Simulation summary

tetragonal PtCu$_{2}$In [P4/mmm]
functional: MACE-MPA-0 (machine-learned potential)
cell volume per atom: 15.1 Å^3/atom

trigonal WSn$_{3}$S$_{6}$Te$_{2}$ [P3m1]
functional: HSE06
remark: doubtful: it includes the strain energy of another functional's geometry
enthalpy of formation: -0.11 eV atom⁻¹

In2GaAsPSb [P1]
functional: r²SCAN
mean interatomic distance between phosphorus and its 4 nearest neighbouring atoms: 2.523 Å

tetragonal TiRuAu$_{2}$ [P4/mmm]
functional: OFR2
enthalpy of formation: -0.28 eV atom⁻¹

LiCuGa2Se3S [Cm]
functional: PBEsol
enthalpy of formation: -0.69 eV atom⁻¹

trigonal Mn$_{2}$NiPt$_{9}$ [P$\bar{3}$m1], (0001)-plane biaxial strain: +0.8%
functional: HSE06
remark: doubtful
strain energy E$_{s}$: 2.134 meV atom⁻¹
average in-plane stress (σ$_{xx}$ + σ$_{yy}$)/2 (tensile > 0): 2.852 GPa

Au4SbPBi2 [I-4]
functional: MVS
density of states within about 0.2 eV of the Fermi energy: 0.457 states/eV per atom

TiAg3 [P63/mmc], +2% biaxial strain in the (0001) plane
functional: PBEsol
lattice strain Δd/d$_{0}$ of the (0001) planes: -1.494 %

tetragonal ordered InP$_{0.8}$Sb$_{0.2}$ [I$\bar{4}$m2]
functional: PBEsol
enthalpy of formation: -0.15 eV atom⁻¹

K2CdGeSe4 [I-4]
functional: PBEsol
computed band gap E$_{g}$: 1.52 eV

YCu4In [F-43m]
functional: rMS-RPBEl
enthalpy of formation: -0.31 eV atom⁻¹

Ca4Ir3RhAg2 [Cm]
functional: r2SCAN+SOC
density of states within about 0.4 eV of the Fermi energy: 0.527 states/eV per atom
E$_{mix}$ (ref. Ca$_{2}$Rh$_{2}$Ag and Ca$_{2}$Ir$_{2}$Ag, both Immm): 6.995 meV atom⁻¹

rhombohedral In$_{3}$Al$_{2}$N$_{4}$Sb [R3m]
functional: HSE06
computed band gap E$_{g}$: 0.00 eV

SnPtS4 [P2/m]
functional: PET-OMAD-S (machine-learned potential)
lowest zone-centre optic mode frequency (negative when imaginary): 46.85 cm-1

tetragonal In$_{2}$PbF$_{4}$ [I4/mmm]
functional: LDA
bulk modulus B: 41 GPa

TlAu2Sb [R-3m]
functional: BEEF-vdW
cell volume per atom: 26.8 Å^3/atom

tetragonal TaCo$_{2}$B$_{2}$ [I4/mmm]
functional: AM05
density of states within about 0.2 eV of the Fermi energy: 0.602 states/eV per atom

rhombohedral CrPb$_{3}$SeTe$_{3}$ [R3m]
functional: AM05
density of states within about 0.2 eV of the Fermi energy: 0.423 states/eV per atom
spin polarization around the Fermi energy: 99.42 %
largest local spin magnetic moment μ$_{spin}$: 3.759 Bohr magnetons

rhombohedral Ga$_{3}$Al$_{2}$N$_{4}$Sb [R3m]
functional: HSE06
cell volume per atom: 13.9 Å^3/atom

monoclinic Sr$_{2}$MnZnO$_{2}$Te$_{2}$ [Cm]
functional: r²SCAN
average distance from the Te site to its 3 nearest neighbors: 2.683 Å

rhombohedral Ga$_{2}$In$_{5}$As$_{2}$Sb$_{5}$ [R3m]
functional: MACE-MPA-0 (machine-learned potential)
modulus of rigidity (Hill average): 19.77 GPa
Hill Young's modulus E$_{H}$: 51.68 GPa
elastic stiffness coefficient c$_{11}$: 76.91 GPa
elastic stiffness coefficient c$_{12}$: 31.16 GPa
elastic stiffness coefficient c$_{13}$: 25.81 GPa
elastic stiffness coefficient c$_{33}$: 82.52 GPa

rhombohedral Hg$_{5}$SSe$_{2}$Te$_{2}$ [R3m]
functional: M05
computed E$_{g}$ (direct): 0.796 eV

monoclinic Au$_{2}$AgNiIn$_{2}$ [C2], (010) biaxial strain, ε$_{∥}$ = +3%, ε$_{⊥}$ = 0
functional: r²SCAN
density of states within about 0.2 eV of the Fermi energy: 0.420 states/eV per atom
strain energy E$_{s}$: 19.54 meV atom⁻¹
average in-plane stress (σ$_{xx}$ + σ$_{yy}$)/2 (tensile > 0): 5.195 GPa

cubic TaZn$_{7}$ [Fm$\bar{3}$m]
functional: HSE06
density of states within about 0.2 eV of the Fermi energy: 0.185 states/eV per atom